Formula & System & Functional & Remark & Result \\
\hline
monoclinic hafnia & C$_{i}$, total magnetization (μB): 1 for q = +1, 0 for q = 0 & r2SCAN + one-dimensional multiphonon theory with HSE06 coupling & the host also self-traps holes; such values missed their lab check badly, and real capture can be far faster & direct multiphonon capture cross-section at 300 K (hole capture at charge 0) 2.8e-19 cm² \\
β-silicon nitride & As$_{N}$, N site with Si coordination number 3 and average bond distance 1.74 Å, supercell moment 1 μB for charge -1, 0 μB for charge -2, metastable atomic arrangement for charge -1 & DD-r2SCAN + one-dimensional multiphonon theory with HSE06 coupling & one charge is never the lowest (negative U); depends on where the coupling is taken; such values missed their lab check badly, and real capture can be far faster & direct multiphonon capture cross-section at 300 K (electron capture at charge -1) 1.6e-21 cm² \\
alpha-quartz silicon dioxide & V$_{O}$-V$_{Si}$ pair, net magnetization 0 μB (q = 0), 1 μB (q = -1), metastable geometry for q = -1 & HSE06 + one-dimensional multiphonon theory & a lower electronic state was found; the carrier changes its orbital on the way; one vibration describes it poorly; from an extrapolated curve; other routes probably dominate; such values missed their lab check badly, and real capture can be far faster & direct multiphonon capture cross-section at 300 K (electron capture at charge 0) 6.4e-18 cm²; direct multiphonon capture cross-section at 150 K (electron capture at charge 0) 9.5e-18 cm²; direct multiphonon capture cross-section at 450 K (electron capture at charge 0) 4.8e-18 cm²; direct multiphonon capture coefficient at 300 K (electron capture at charge 0) 1.1e-10 cm³/s; activation energy of the capture cross-section near 300 K (electron capture at charge 0) -0.02 eV \\
wurtzite gallium(III) nitride & Na$_{Ga}$, total magnetization (μB): 3 for q = +1, 2 for q = 0 & HISS + one-dimensional multiphonon theory with HSE06 coupling & the spin is unsure; from an extrapolated curve; such values missed their lab check badly, and real capture can be far faster & direct multiphonon capture cross-section at 300 K (hole capture at charge 0) 6.5e-15 cm² \\